Computed values

DFT (r2SCAN) run on Zn4Ga2Al (R-3m) finished: unscreened plasma energy of the conduction electrons = 9.42 eV, minimum unscreened plasma energy over polarizations = 9.08 eV, energy of the lowest-lying plasmon = 13.57 eV, plasmonic FOM (−Re ε/Im ε) at 633 nm = 1.8, solar absorptivity of the opaque material = 12 %, light transmittance τv of a 10 nm layer = 9 %
DFT (r2SCAN) run on TiVGaN (P-3m1) finished: unscreened plasma energy of the conduction electrons = 3.47 eV, minimum unscreened plasma energy over polarizations = 1.90 eV, energy of the lowest-lying plasmon = 16.17 eV, solar absorptivity of the opaque material = 45 %, light transmittance τv of a 10 nm layer = 21 %, width of the hyperbolic region = 0.00 eV